DFT results

When an F atom (in F5W; bonded to W; F-W 1.88 Å) of the adsorbed product of the step WF6 → WF5* + F* on clean InP(110) (θ = 0.68 nm⁻²) is calculated with r²SCAN on r²SCAN+rVV10 geometries (remark: the product may have lower forms), the ground-state Bader charge of F is -0.59 e. When aluminum on the hafnium site complexed with hydrogen at an interstitial site (Al_Hf–Hᵢ) in ordered Hf₀.₅Zr₀.₅O₂ (Pc, monoclinic) (polar orthorhombic phase, alternating Hf/Zr (001) layers, charge state -1, S = 1/2, approximately C1 symmetry) is calculated with r²SCAN on HSE06 geometries (remark: this charge is never the stable one), the net spin magnetization summed over all Al sites is 0.00 electrons, the net spin magnetization summed over all H sites is 0.00 electrons, the net spin magnetization summed over all Hf sites is 0.12 electrons, the net spin magnetization summed over all O sites is 0.29 electrons and the net spin magnetization summed over all Zr sites is 0.59 electrons. When an unsupported Ø 2 nm nanowire with [110] axial orientation, made of tungsten silicide (WSi₂) (I4/mmm, tetragonal) (106 atoms/cell, cell formula W₃₆Si₇₀) is calculated with r2SCAN, the DOS at EF is 0.409 states/(eV atom). When the band of the antisymmetric Si-C stretch of CH3 bonded to Si (mixed with the rock of CH3 bonded to Si; skeletal bend at Si bonded to two C, Cl and N; one mode per cell) at the reacting site after the step N-H* + SiMe3Cl → N-SiMe2Cl* + CH4 on β-Si3N4(0001) with 6.0 NH2 and 6.0 NH per nm² (1.5 nm² cell) is calculated with r²SCAN+rVV10 (remark: not checked against measurements; the product may have lower forms), the per-cell infrared absorption intensity for light polarized normal to the surface is 1.7 km/mol.